r²SCAN+rVV10 predicts that Ba+Mo co-substituted HfO<sub>2</sub> with the tetragonal P42/nmc structure (cation-site fractions: 3.12% Ba, 3.12% Mo) (zero external stress, random alloy modelled by one Hf<sub>30</sub>BaMoO<sub>64</sub> SQS) has an effective coordination number of Ba of 7.9, a d<sub>mean</sub>(Ba), bond length of 2.527 angstrom, an effective coordination number of Hf of 6.5, a d<sub>mean</sub>(Hf), bond length of 2.131 angstrom, an effective coordination number of Mo of 4.0 and a d<sub>mean</sub>(Mo), bond length of 1.790 angstrom.
r²SCAN+rVV10 gives barium-doped HfO<sub>2</sub> in the polar Pca2_1 phase, Ba on 6.25% of cation sites with compensating V_O on 3.12% of O sites (in-plane lattice fixed to the polar phase's (111) plane at -2% biaxial strain, most stable orientation of this phase, one Hf<sub>30</sub>Ba<sub>2</sub>O<sub>62</sub> special quasirandom structure) an effective coordination number of Ba of 6.7, a d<sub>mean</sub>(Ba), bond length of 2.583 angstrom, an effective coordination number of Hf of 6.5, a d<sub>mean</sub>(Hf), bond length of 2.111 angstrom, an effective coordination number of O of 3.2 and a d<sub>mean</sub>(O), bond length of 2.112 angstrom.